DFT results

r²SCAN run on Ti2VB6 in P6/mmm finished: formation energy per atom = -1.00 eV atom⁻¹
r2SCAN+rVV10 run on KNa2P in P63/mmc finished: formation energy per atom = -0.35 eV atom⁻¹